Calculated properties

Q: What does rev-vdW-DF2 give for the reaction IrCl(CO)3* + Zn* → Ir(CO)3* + ZnCl* on Ir(111) precovered with 15.5 Zn per nm² (1.03 nm² cell) (remark: the barrier may be too low, as DFT didn't follow the whole path; DFT didn't follow the whole path)?
A: The d(Ir–Cl) at the transition state for the bond being cleaved is 2.39 Å, the dTS(Cl-Zn), forming bond is 2.87 Å, the magnitude of the TS imaginary frequency with the slab atoms held fixed is 22 cm-1, the net atomic Bader charges summed over the adsorbate in the transition state is -0.03 e and the zero-point energy contribution to the forward activation barrier is 0.02 eV.